Simulation summary

Compound; Space group; Theory; Result
N1 S2 Y3; P3̄m1, trigonal; r2SCAN; "zz component of the N electric-field-gradient tensor in its principal axis system -0.30 ×10²¹ V/m²; N quadrupolar asymmetry parameter ηQ 0.00; absolute value of eQV_zz/h at the nitrogen nucleus 0.146 MHz; N NQR frequency ν_NQR (highest line) 0.110 MHz; zz component of the S electric-field-gradient tensor in its principal axis system 1.54 ×10²¹ V/m²; S quadrupolar asymmetry parameter ηQ 0.00"
B6 Bi4 O15; C2/c, monoclinic; HSE06; computed VBM–CBM gap 4.62 eV